Computed values

formula; space group; functional; remark; result
KHCl2; I4/mcm; SevenNet-0 (machine-learned potential); -; "shear modulus (Hill average) 6.88 GPa; Young's modulus (Hill average) 17.62 GPa; elastic constant C11 30.21 GPa; elastic constant C12 19.25 GPa; elastic constant C13 5.06 GPa; elastic constant C33 15.11 GPa"
LiNbO6Sc2; R3; DFT (r2SCAN); -; "shear modulus (Hill average) 65.68 GPa; Young's modulus (Hill average) 165.3 GPa; elastic constant C11 245.7 GPa; elastic constant C12 105.2 GPa; elastic constant C13 49.86 GPa"
Cs4Br3I; Cmmm; PET-MAD-S 1.6 (machine-learned potential); -; "shear modulus (Hill average) 5.21 GPa; Young's modulus (Hill average) 13.31 GPa; Poisson's ratio (Hill average) 0.278; longitudinal speed of sound in a polycrystal 2.158 km/s; transverse speed of sound in a polycrystal 1.197 km/s; elastic Debye temperature 106.8 K"
As2NaRbZn2; P-3m1; GAM; -; "shear modulus (Hill average) 18.35 GPa; Young's modulus (Hill average) 44.59 GPa; elastic constant C11 86.23 GPa; elastic constant C12 22.67 GPa; elastic constant C13 6.65 GPa"
AuBaPd2; R-3m; PET-OMAD-S (machine-learned potential); -; "shear modulus (Hill average) 22.86 GPa; Young's modulus (Hill average) 60.28 GPa; elastic constant C11 147.6 GPa; elastic constant C12 50.77 GPa; elastic constant C13 10.61 GPa; elastic constant C33 88.41 GPa"
AgBrCl3Ga; P1; PET-OMAD-S (machine-learned potential); -; "shear modulus (Hill average) 2.83 GPa; Young's modulus (Hill average) 7.21 GPa; Poisson's ratio (Hill average) 0.274; longitudinal speed of sound in a polycrystal 1.637 km/s; transverse speed of sound in a polycrystal 0.913 km/s; elastic Debye temperature 97.77 K"
RuB; P63/mmc; PET-OMAD-S (machine-learned potential); -; "shear modulus (Hill average) 184.1 GPa; Young's modulus (Hill average) 458.1 GPa; energy relative to the P-6m2 structure 112.8 meV/atom; Poisson's ratio (Hill average) 0.244; longitudinal speed of sound in a polycrystal 7.662 km/s; transverse speed of sound in a polycrystal 4.456 km/s"
Pt3S3Se5Zr; Pm; PET-OMAD-S+D3(BJ) (machine-learned potential); doubtful: it relaxed to a cell whose proportions differ from the given one's by over 8%; "shear modulus (Hill average) 27.96 GPa; Young's modulus (Hill average) 73.12 GPa; Poisson's ratio (Hill average) 0.308"
rock salt magnesium sulfide; -; PET-OMAD-S (machine-learned potential); -; "shear modulus (Hill average) 54.18 GPa; Young's modulus (Hill average) 129.7 GPa; energy relative to the P42/mnm structure -100.9 meV/atom; Poisson's ratio (Hill average) 0.197; longitudinal speed of sound in a polycrystal 7.296 km/s; transverse speed of sound in a polycrystal 4.482 km/s"
Cd3S2Se2Sn; R3m; PET-MAD-S 1.6 (machine-learned potential); -; "shear modulus (Hill average) 28.83 GPa; Young's modulus (Hill average) 75.51 GPa; elastic constant C11 102.9 GPa; elastic constant C12 47.35 GPa; elastic constant C13 48.05 GPa; elastic constant C33 102.4 GPa"
Fr2ZnF4; I4/mmm; PET-MAD-S 1.6 (machine-learned potential); -; "shear modulus (Hill average) 15.47 GPa; Young's modulus (Hill average) 40.17 GPa; elastic constant C11 63.97 GPa; elastic constant C12 28.33 GPa; elastic constant C13 19.92 GPa; elastic constant C33 42.98 GPa"
MgHgO2; C2/c; SevenNet-0 (machine-learned potential); -; "shear modulus (Hill average) 32.95 GPa; Young's modulus (Hill average) 87.24 GPa; Poisson's ratio (Hill average) 0.324; longitudinal speed of sound in a polycrystal 4.006 km/s; transverse speed of sound in a polycrystal 2.046 km/s; elastic Debye temperature 286.3 K"